[GGA-PBE] La2MnVO6 (space group Fm-3m) (remark: not the ground state): formation energy = -2.66 eV atom⁻¹